Simulation summary

## Tc2WGe [Fm-3m, cubic]
DFT-r2SCAN results
formation energy per atom: -0.10 eV/atom